| compound | system | method | remark | reactive adsorption energy from the gas (negative if exothermic) [eV] |
|---|---|---|---|---|
| NF3 adsorbed on hydroxylated monoclinic ZrO2(-111) with 4.5 × 10¹⁴ bridging OH per cm² | coverage 0.75 per nm², reacted: split into NO (with O from the surface, unbound) and 3 × F (on Zr), 3 F-N bonds opened | r2SCAN+rVV10 | not checked against measurements; other products may be lower | -5.49 |
| SiCl4 on unpassivated amorphous HfO2 | coverage 0.84 per nm², reacted: split into SiCl2 (on O) and 2 × Cl (on Hf), 2 Si-Cl bonds opened | RPBE-D3//r2SCAN+rVV10 | not checked against measurements; one small patch, and a learned potential made the glass; other products may be lower | -2.38 |
| adsorption structure of SiH3(NiPr2) on dehydrated a-SiO2 bearing 1.4 free OH nm⁻² and strained, surface-exposed silicon atoms | coverage 0.69 per nm², reacted: split into SiC6H16N (on O) and H (on Si), 1 Si-H bond opened | RPBE-D3//r2SCAN+rVV10 | the same calculation in r2SCAN+rVV10 missed its lab check; one small patch, and a learned potential made the glass; the surface is metastable, as it has a lower form; other products may be lower | -3.03 |
| SiH2I2 adsorbed on bare α-Al2O3(0001) | coverage 0.73 per nm², reacted: split into SiH (on O), H (on Al) and 2 × I (on Al), 1 Si-H and 2 I-Si bonds opened | HSE06-D3//r2SCAN+rVV10 | not checked against measurements; other products may be lower | -5.58 |
| HBr adsorbed on β-Si3N4(0001) with 6.0 NH2 and 6.0 NH per nm² | coverage 0.67 per nm², reacted: split into Br (unbound) and H (on N), 1 Br-H bond opened | rev-vdW-DF2//r2SCAN+rVV10 | not checked against measurements; other products may be lower | -1.11 |
| EtCOOH adsorbed on bare θ-TaN(0001), ending in Ta | coverage 1.12 per nm², reacted: split into C3H5 (on Ta), O (on Ta) and OH (on Ta), 2 C-O bonds opened | vdW-DF2 | the same calculation in r2SCAN+rVV10 missed its lab check; the surface is metastable, as it has a lower form; other products may be lower | -7.22 |
| MgCp2 adsorbed on bare Cu(111) | coverage 1.14 per nm², reacted: split into MgC5H5 (on Cu) and C5H5 (on Cu), 5 Mg-C bonds opened | r2SCAN+rVV10 | this method missed its lab check; other products may be lower | -1.83 |
| Zr(NMe2)4 adsorbed on Si(100)-(2×1), with one F on each dimer atom | coverage 0.85 per nm², reacted: split into ZrC4H12N2F2 (with F2 from the surface, unbound) and 2 × C2H6N (on Si), 2 Zr-N bonds opened | rev-vdW-DF2//r2SCAN+rVV10 | not checked against measurements; other products may be lower | -2.39 |
| N2O adsorbed on bare TiN(100) | coverage 0.86 per nm², reacted: split into N2 (on Ti) and O (on Ti), 1 N-O bond opened | vdW-DF2 | the same calculation in r2SCAN+rVV10 missed its lab check; other products may be lower | -4.65 |
| HI/CoSi2(111), clean surface, Si-Co-Si trilayer termination | coverage 0.91 per nm², reacted: split into I (on Co and Si) and H (on Co), 1 I-H bond opened | rev-vdW-DF2 | not checked against measurements; other products may be lower | -1.91 |
| Hf(NMe2)4 adsorbed on hydroxylated β-Ga2O3(010), with 5.8 terminal OH and 5.8 bridging OH per nm² | coverage 0.73 per nm², reacted: HfC8H26N4 (with H2 from the surface, on O) | RPBE-D3//r2SCAN+rVV10 | not checked against measurements; other products may be lower | -2.96 |
| SiH4 adsorbed on W(110), with half a layer of O in threefold hollows (2×1) | coverage 0.88 per nm², reacted: split into SiH3 (on W) and H (on W), 1 Si-H bond opened | RPBE | not checked against measurements; other products may be lower | -0.67 |
| WF6 adsorbed on bare Mo(110) | coverage 0.89 per nm², reacted: split into WF5 (on Mo) and F (on Mo), 1 W-F bond opened | rev-vdW-DF2 | the same calculation in r2SCAN+rVV10 missed its lab check; other products may be lower | -3.16 |
| CF2/Ge(100)-(2×1)-Cl (one Cl bonded to each dimer atom) | coverage 0.78 per nm², reacted: its C on 2 Ge, inserted into a surface bond, and in the surface 1 Ge-Ge bond opened | HSE06-D3//r2SCAN+rVV10 | not checked against measurements; other products may be lower | -1.84 |
| atomic Cl adsorbed on GaN(0001), with H on three in four of the top Ga atoms | coverage 0.95 per nm², reacted: on 1 Ga, H2 came loose from the slab, and in the surface 2 Ga-H bonds opened and 1 H-H bond formed | rev-vdW-DF2//r2SCAN+rVV10 | not checked against measurements; the slab has an unscreened polarization field; other products may be lower | -2.44 |
| SF4/hydroxylated anatase TiO2(001), terminal OH density 4.7 nm⁻² | coverage 0.78 per nm², reacted: split into SF2 (on O) and 2 × F (on Ti), 2 S-F bonds opened | r2SCAN+rVV10 | not checked against measurements; the real surface's reconstruction is left out; other products may be lower | -2.54 |
| TaCl5 on fluorinated wurtzite ZnO(10-10) with 11.9 F/nm² | coverage 0.75 per nm², reacted: split into TaCl4 (on F, O and Zn) and Cl (on Zn), 1 Ta-Cl bond opened | ωB97M-V//r2SCAN+rVV10 | not checked against measurements; the surface is metastable, as it has a lower form; other products may be lower | -2.65 |
| ZrCp(NMe2)3 adsorbed on bare amorphous InGaZnO4 | coverage 0.86 per nm², reacted: split into ZrC9H17N2 (on O and Zn) and C2H6N (on Ga), 1 Zr-N bond opened | rev-vdW-DF2//r2SCAN+rVV10 | not checked against measurements; one small patch, and a learned potential made the glass; other products may be lower | -3.35 |
| CF3 adsorbed on Ru(0001), with a full layer of H in fcc hollows | coverage 0.99 per nm², reacted: CHF3 (with H from the surface, unbound) | r2SCAN+rVV10 | not checked against measurements; other products may be lower | -1.98 |
| RuCp2 adsorbed on bare RuAl(110) | coverage 1.00 per nm², reacted: split into RuC10H9 (on Al and Ru) and H (on Ru), 2 Ru-C and 1 C-H bonds opened | vdW-DF2 | the same calculation in r2SCAN+rVV10 missed its lab check; other products may be lower | -0.40 |
| acetylacetone (enol) adsorbed on bare rutile SnO2(110) | coverage 0.78 per nm², reacted: split into C5H7O2 (on Sn) and H (on O), 1 O-H bond opened | HSE06-D3//r2SCAN+rVV10 | depends on the slab's thickness; other products may be lower | -3.17 |
| B2H6/NiAl(110) adsorption system with a bare substrate | coverage 1.08 per nm², reacted: split into B2H5 (on Al and Ni) and H (on Ni), 2 B-H bonds opened | r2SCAN+rVV10 | this method missed its lab check; other products may be lower | -1.61 |
| HCl/GaAs(110) adsorption system with a bare substrate | coverage 0.74 per nm², reacted: split into Cl (on Ga) and H (on As), 1 Cl-H bond opened | r2SCAN+rVV10 | this method missed its lab check; other products may be lower | -1.09 |
| BCl3 on the pristine bixbyite Y2O3 (111) surface | coverage 0.52 per nm², reacted: split into BCl2 (on O) and Cl (on Y), 1 B-Cl bond opened | RPBE-D3//r2SCAN+rVV10 | not checked against measurements; other products may be lower | -3.69 |